1. GaTeCl (Pnnm), at a temperature of 600 K: r2SCAN+rVV10 lattice thermal conductivity (a) 1.1 W/(m K), lattice thermal conductivity (b) 0.42 W/(m K), lattice thermal conductivity (c) 1.5 W/(m K)